Calculated properties

| compound | space group | system | functional | lattice constant a [Å] | b-axis length [Å] | c-axis length [Å] | ρ [g/cm3] | avg. NN distance r_NN [Å] | shortest center-to-vertex distance in the Pd coordination polyhedron [Å] |
|---|---|---|---|---|---|---|---|---|---|
| NbPdWZr | No. 71 | -1% uniaxial strain parallel to [010] | r²SCAN | 3.427 | 4.475 | 18.04 | 11.39 | 2.803 | 2.792 |